Calculated properties

Crystal, System, Method, Remark, "Removal energy of the most easily removed site found, with surface species providing any ligands [eV]"
clean p(2×2)-reconstructed Ge(100) surface with asymmetric (buckled) dimers after uptake of 9.4 S atoms/nm², "removal of one surface atom as Ge(g), 1.28 nm² supercell", RPBE//r2SCAN+rVV10, "not checked against measurements; a rebuilt layer, which a real surface needn't reach; an upper bound", 4.24
"HCl/4H-SiC(11-20) at 11.2 HCl nm⁻², from the clean surface", "removal of one surface atom as SiCl3(g), 1.07 nm² supercell", rev-vdW-DF2//r2SCAN+rVV10, "not checked against measurements; a rebuilt layer, which a real surface needn't reach; an upper bound", 3.82
"TiO2-terminated tetragonal SrTiO3 (001), bare before modification, with 7.4 O/nm² substituted by 2 Cl each", "removal of one surface atom as TiCl4(g), 1.21 nm² supercell", RPBE//r2SCAN+rVV10, "not checked against measurements; a rebuilt layer, which a real surface needn't reach; an upper bound", 0.25
"Si(111)(2×2) + 2.6 Cl/nm², adsorbed on the bare adatom–rest-atom surface", "removal of one surface atom as SiCl2(g), 1.53 nm² supercell", HSE06//r2SCAN+rVV10, "not checked against measurements; a rebuilt layer, which a real surface needn't reach; an upper bound", 4.27